Simulation summary

Within PBEsol, monolayer WS$_{2}$ with an adsorbed Al_5 cluster (not reacted with the substrate) (remark: the same calculation in r2SCAN+rVV10 missed its lab check; a larger cell may hold a lower, longer shape) is found to have an energy of the heaped or upright form less the flat-lying form of -0.21 eV.
Within optB88-vdW//rev-vdW-DF2, the reaction AlCpCl* → Al(Cp)* + Cl* on Al/Rh-terminated RhAl(110) (remark: the same calculation in rev-vdW-DF2 missed its lab check) is found to have an E$_{TS}$ − E$_{IS}$, with the adsorbed reactant as initial state of 0.47 eV.